formula, symmetry, case, functional, remark, result, experiment
Mn5 Ni1 Rh4, P3m1, -, GGA-PBEsol, -, theoretical band gap 0.00 eV, -
Bi1 Ni1 P1 Zr2, P6₃/mmc, -, vdW-DF3-opt2, -, volume 18.9 Å³ per atom, -
Fe2 Ge1 Mn1 Si1, Pm, -, r²SCAN+rVV10, -, density of states within about 0.4 eV of the Fermi level 0.592 states/eV per atom; spin polarisation near the Fermi level -30.23 %; largest spin moment on one atom 3.404 μB, -
C2 Ge1 Si3, Cmc2₁, -0.5% [100] uniaxial strain, SCAN+rVV10, -, mean electron effective mass 0.30 electron masses, -
zinc fluorotitanate, Fm3̄m, -, vdW-DF, -, shear modulus (Hill average) 24.87 GPa; Young's modulus (Hill average) 66.81 GPa; elastic constant C11 141.9 GPa; elastic constant C12 35.57 GPa; elastic constant C44 14.12 GPa, -
GaSb, Fm-3m, -, r²SCAN, -, density of states within about 0.2 eV of the Fermi level 0.533 states/eV per atom; mean Fermi velocity 11.62 10⁵ m/s, -
Se2 Sn1 Zn1, P3m1, -, r²SCAN+D3(BJ), doubtful, mean electron effective mass 0.44 electron masses, -
Ni2 Sn1 V1, P2₁/m, -, r²SCAN, -, density 8.720 g/cm³; mean distance to the nearest neighbour 2.494 Å; lattice constant a 5.167 Å; lattice constant b 4.098 Å; lattice constant c 5.702 Å; β of the conventional cell 115.1 °, -
Hf2FeN, R-3m, -, MACE-MPA-0 (machine-learned potential), -, lowest optical phonon at the zone centre (negative if imaginary) 64.13 cm⁻¹, -
CuAuBi2Te6, Cm, +1.6% uniaxial strain along [001], r²SCAN, -, theoretical band gap 0.29 eV, -
Ce1 Ni1, Pm3̄m, -, r²SCAN, -, density of states within about 0.2 eV of the Fermi level 2.309 states/eV per atom; mean Fermi velocity 1.961 10⁵ m/s; shear modulus (Hill average) 6.92 GPa; Young's modulus (Hill average) 20.21 GPa; energy relative to the Cmcm structure 100.4 meV/atom; Poisson's ratio (Hill average) 0.461, -
Au1 Ba2 Sc1 Se6, Fm3̄m, -, r²SCAN, -, volume 27.8 Å³ per atom, -
O7 Sb2 Zn2, C2/m, -, AK13, -, mean electron effective mass 0.38 electron masses, -
As4 Ga3 In5 N4, R3m, -, PET-MAD-S 1.6 (machine-learned potential), without LO-TO splitting, highest zone-center phonon frequency 571 cm⁻¹, -
Pt5PbGe, P4/mmm, -, DFT-LDA, -, density of states within about 0.2 eV of the Fermi level 0.142 states/eV per atom; shear modulus (Hill average) 66.79 GPa; Young's modulus (Hill average) 182.1 GPa; elastic constant C11 292.2 GPa; elastic constant C12 207.2 GPa; elastic constant C13 176.1 GPa, -
Ag1 Ge2 Li1, P6̄m2, -, WC, -, theoretical band gap 0.00 eV, -
Ge1 La1 Ni1, P6₃/mmc, -, GGA-PBEsol, -, density of states within about 0.2 eV of the Fermi level 1.065 states/eV per atom, -
dicalcium ruthenate, Cmce, -, PBEsol+DMFT, -, largest lasting moment of a d shell in the paramagnet 1.204 μB; largest instantaneous moment of a d shell 1.854 μB; mass enhancement of the quasiparticles 2.776, -
BaLaNiSbO6, Cm, on the lattice of BaLaNiBiO6, HSE, -, largest spin moment on one atom 1.746 μB, -
molybdenum(IV) selenide, P6̄m2, -, SOGGA11, -, hole mass (harmonic mean over directions) 1.216 m_e, "MoSe2 (phase not stated): hole mass = 0.67 m_e (monolayer, spin-resolved, lighter of two spin-split valence bands)"
B1 Cd1 Li1 N2, I4̄m2, -, r²SCAN+rVV10, -, mean electron effective mass 0.45 electron masses, -
Cu1 In1 S1 Te1, R3m, -, HSE, -, volume 26.1 Å³ per atom, -
Au4 Co1 Zr5, P4/mmm, -, vdW-DF, -, net magnetic moment 0.10 μB per atom, -
NiRhAl2, Fm-3m, -, PET-OMat-S (machine-learned potential), -, shear modulus (Hill average) 38.49 GPa; Young's modulus (Hill average) 107.4 GPa; elastic constant C11 177.8 GPa; elastic constant C12 167.0 GPa; elastic constant C44 103.7 GPa; Poisson's ratio (Hill average) 0.395, -
Co1 Ni2 Si1, F4̄3m, -, MACE-MPA-0 (machine-learned potential), -, formation energy -0.33 eV per atom, -
Sc4InB2N7, R-3m, at 4.5 GPa, GGA-PBEsol, -, volume 9.6 Å³ per atom, -
Ti4V2Ge5, Ibam, -, r²SCAN, -, formation energy -0.65 eV per atom, -
ZrNi2Sn, P63/mmc, -, DFT-LDA, -, density of states within about 0.2 eV of the Fermi level 0.701 states/eV per atom, -
YLu5Ru4Ni2, I4/mmm, at 4.5 GPa, r²SCAN, -, volume 17.6 Å³ per atom, -
Ag2AlFeCl6I2, P1, spins alternating (010) planes, GGA-PBEsol, -, largest spin moment on one atom 3.563 μB; energy relative to the ferromagnetic start -11.64 meV per Fe atom, -
Cs1 S2 Ti1, R3m, -, PBEsol+SOC, -, net magnetic moment 0.23 μB per atom, -
Cu4In3Sn3, P3m1, -, DFT-LDA, doubtful: it includes the strain energy of another functional's geometry, formation energy -0.02 eV per atom, -